Computed values

[PBE0] rock-salt RbF [Fm-3m, No. 225]: magnetization M = 0.00 μB/atom
[HSE06] Pb2(C2O4)Cl2 [C2/m, No. 12]: magnetization M = 0.00 μB/atom
[r2SCAN+U] NaMgGaF6 [R3, No. 146]: magnetization M = 0.00 μB/atom
[r2SCAN+rVV10] RbTaOF4 [Immm, No. 71]: magnetization M = 0.00 μB/atom
[r²SCAN] Ba2P7I [P21/m, No. 11]: magnetization M = 0.00 μB/atom
[r²SCAN] SrCa2Ge2O7 [I4/mmm, No. 139]: magnetization M = 0.00 μB/atom
[r2SCAN+rVV10] Cs2Na2SiSe4 [Ibam, No. 72]: magnetization M = 0.00 μB/atom
[r²SCAN] Ca3Zn5Ge [Imm2]: magnetization M = 0.00 μB/atom